Calculated properties

1. B2 Cl1 Lu1 O6 Ra2 in P2₁/m: r2SCAN meta-GGA average partial charge on radium by Bader partitioning 1.66 e, average partial charge on lutetium by Bader partitioning 2.28 e, average partial charge on boron by Bader partitioning 2.39 e, average partial charge on oxygen by Bader partitioning -1.59 e, average partial charge on chlorine by Bader partitioning -0.84 e